First-principles data

BiOI on GaGeTe by HSE06 with r2SCAN's spin-orbit shift => calculated lower sheet's gap 1.58 eV, calculated upper sheet's gap 2.01 eV